BaLa2In2S7 (space group #55); PBE0; lattice constant a: 11.665 Å; lattice constant b: 12.478 Å; lattice constant c: 4.072 Å
CsHoZnTe3 (space group #63); r2SCAN0 (remark: 4f levels left out); computed band gap: 3.04 eV [lab value: band gap 2.12 eV (orthorhombic, approximate)]